First-principles data

We ran r²SCAN, with a whole hole on BeWO3 in P21/c (element: O, hole: whole) and found that its O K-edge E0 (first inflection, FCH) is 531.0 eV, its O K-edge first-peak energy with a full core hole is 535.1 eV, its absorption cross-section at the first O K-edge peak with a full core hole is 0.693 Mb and its energy of the strongest O K-edge peak (full core hole) is 539.6 eV.